Crystal  System  Method  Remark  O K-edge onset energy relative to that of the same atom in the defect-free cell [eV]  Centre-of-gravity shift of the O K-edge absorption spectrum with respect to the same atom in the defect-free cell [eV]
a-InGaZnO4 model prepared by cooling at 270 K/ps  O atom (neighbours In at 2.09 Å (which has 3 O), In at 2.20 Å (5 O), In at 2.30 Å (6 O); 3.23 Å from the defect) at an O vacancy (charge 0; the missing O was bonded to 3 In and 1 Ga; nearest metals In at 1.5 Å, In at 2.1 Å, In at 2.4 Å, Ga at 2.8 Å and In at 3.7 Å)  r2SCAN with half a core hole  such values missed their lab check; a learned potential made the glass  -0.52  -0.42
amorphous In-Ga mixed oxide with a molar In-to-Ga ratio of 1:5  O atom (neighbours Ga at 1.87 Å (which has 4 O), Ga at 1.97 Å (4 O), In at 2.27 Å (5 O), In at 2.47 Å (6 O); 1.48 Å from the defect) at an O vacancy (charge +2; the missing O was bonded to 3 Ga; nearest metals Ga at 1.6 Å, Ga at 2.0 Å, Ga at 2.1 Å, In at 2.9 Å and Ga at 3.6 Å)  r2SCAN with a full core hole  such values missed their lab check; a learned potential made the glass  0.35  -0.35